crystal, case, theory, remark, result
"OH/H-terminated Si(100)-(2×1) (one of each per dimer, all OH on the same side of the dimer row)", "C atom (in C4H8O; bonded to 3 H and C) of reacted butanal (inserted into a surface Si-Si bond), adsorbed at a surface density of 0.85 × 10¹⁴ per cm²", HSE06 ΔSCF on r²SCAN+rVV10 geometries, other products may be lower, "C 1s BE (vs. E_vac of the adsorbate-free surface, one-point calibration to experiment) 289.47 eV"
bare Cu(111), "surface Cu atom (bonded to 9 Cu, and to I of the adsorbate; level with the adsorbate-free surface's top heavy atom; one of 6 alike) beside reacted I2 (split into 2 × I (on Cu)), coverage 1.14 per nm²", r²SCAN+rVV10, other products may be lower, smallest bond length d(Cu–Cu) 2.49 angstrom; d_max(Cu–Cu) 2.58 angstrom; copper–iodine bond distance to the adsorbate 2.66 angstrom
SiBrCH3 adsorbate on W(110), -, rev-vdW-DF2, "some starts fell apart, so it may be short-lived", shortest Br–W bond length between adsorbate and surface 2.71 angstrom; maximum C–H bond distance in the adsorbate 1.14 angstrom; C–Si bond distance in the adsorbate 1.88 angstrom; Si–Br bond distance in the adsorbate 2.38 angstrom
hydrolytic cleavage of the germanium–tellurium bond of the GeTe model compound GeH2(OH)-TeGeH3 by H3O⁺ in aqueous acid, "reactants plus 3 explicit H2O, etchant conc. 1 M, direct non-adduct route", ωB97M-V/SMD//B3LYP-D4, "this method missed its lab check; the change with temperature is unreliable; probably too high, as the hydronium must stay beside the bond", "effective activation Gibbs energy at 80 °C (maximum rise above the lowest preceding minimum, reactants included) 118.0 kJ/mol; log10 of the Eyring rate constant per bond (s⁻¹) at 80 °C and 1 M etchant -4.6; effective activation Gibbs energy at 160 °C (maximum rise above the lowest preceding minimum, reactants included) 134.7 kJ/mol; log10 of the Eyring rate constant per bond (s⁻¹) at 160 °C and 1 M etchant -3.3"